Simulation summary

InGaZnO4 (amorphous, quench rate = 270 K/ps), O atom (neighbours Ga at 1.78 Å (which has 3 O), Ga at 1.90 Å (4 O), In at 2.26 Å (5 O); 2.83 Å from the defect) at an O vacancy (charge +2; the missing O was bonded to 1 In, 1 Ga and 2 Zn; nearest metals In at 2.2 Å, Ga at 2.4 Å, Zn at 2.4 Å, Zn at 2.5 Å and In at 3.6 Å) / LAK with a full core hole on r2SCAN geometries (remark: such values missed their lab check; a learned potential made the glass) / E_onset(with defect) − E_onset(without defect) for the same atom's O K-edge absorption: -1.30 eV / change in oxygen K-edge X-ray absorption centroid energy from that of the same atom without the defect: -0.15 eV